## LaSc(BO3)2 (R-3)
r²SCAN results
per-atom electron population of the occupied La(5d) states: 1.0
barycentre of the filled part of the La 5d band referenced to the valence band edge E_v: -2.83 eV
per-atom electron population of the occupied La(4f) states: 0.2
barycentre of the filled part of the La 4f band referenced to the valence band edge E_v: -1.56 eV
per-atom electron population of the occupied Sc(3d) states: 1.1
barycentre of the filled part of the Sc 3d band referenced to the valence band edge E_v: -2.89 eV